Calculated properties

r2SCAN predicts that tetragonal HfPdTiW (#99) has a phonon-limited resistivity at 300 K of 18.0 μΩ cm.
PBEsol gives tetragonal PtTi2V (#123) (in the unit cell of Hf2VPt) a phonon-limited resistivity at 300 K of 41.7 μΩ cm.
r2SCAN predicts that cubic Cu4InSn (#216) (in the unit cell of AgCu4Sn) has a phonon-limited resistivity at 300 K of 7.0 μΩ cm.
r2SCAN gives hexagonal AsAuC2Ta4 (#187) a phonon-limited resistivity at 300 K of 29.9 μΩ cm.
PBEsol gives orthorhombic AlBa (#74) a phonon-limited resistivity at 300 K of 49.5 μΩ cm.
PBEsol gives hexagonal BaGeZn (#194) (remark: doubtful) a phonon-limited resistivity at 300 K of 71.8 μΩ cm.
PBEsol gives tetragonal Mo5Nb2V (#139) a phonon-limited resistivity at 300 K of 4.7 μΩ cm.
PBEsol gives tetragonal Al5Co (#123) a phonon-limited resistivity at 300 K of 8.0 μΩ cm.